Calculated properties

## bare GaN(10-10) surface, surface N atom (bonded to 3 Ga, and to Si of the adsorbate; 0.2 Å above the adsorbate-free surface's top heavy atom) beside intact adsorbed Si2Cl6, coverage 1.01 × 10¹⁴ cm⁻²
r²SCAN+rVV10 results
remark: partly dissociated, with a bond stretched by over 18%; at best metastable, as a reacted form is lower
d_min(N–Ga): 1.97 Å
d_max(N–Ga): 2.07 Å
substrate–adsorbate bond distance d(N–Si): 1.76 Å